First-principles data

monoclinic Cd2PbSn2S5 (space group C2/m) / LC-ωPBE / calculated energy band gap: 4.80 eV
chalcopyrite GaCuS2, hafnium-on-copper substitution, 1 in 8 / LDA (remark: doubtful) / net magnetic moment of the simulation cell (spin only): 1.063 μB
tetragonal Ni4TiP2 (001) (space group P42/mnm), 3.5 Å film / HSE06 / E_vac − E_F: 4.87 eV
cubic V (10-11) (space group Im-3m), 10.2 Å film / r2SCAN / mean nearest-neighbor separation: 2.496 angstrom / separation of the film's two opposite outermost atomic planes: 8.149 angstrom / smallest interatomic separation: 2.477 angstrom
cubic Co4V4Si3Ge (space group P-43m) / PBEsol (remark: doubtful) / average high-frequency dielectric constant: 28.14 / long-wavelength refractive index n_∞ averaged over polarisation directions: 5.305
tetragonal ScLa2Ge2 (100) (space group P4/mbm), 7.5 Å film / BEEF-vdW / density of states within about 0.2 eV of the Fermi energy: 1.454 states/eV per atom
cubic SnNi7 (space group Fm-3m), neutral nickel antisite on the tin site, 32-atom cell / PBEsol / density of states within about 0.4 eV of the Fermi energy: 1.429 states/eV per atom / spin polarization near the Fermi level: -45.97 % / net magnetic moment of the simulation cell (spin only): 12.22 μB / maximum spin magnetic moment on a single atom: 0.607 μB
monoclinic ZrS3 (space group P21/m), zinc-on-sulfur substitution (site 2 of 3), 1 in 36 / LDA (remark: doubtful: it includes the strain energy of another functional's geometry) / ΔE_sub: 0.34 eV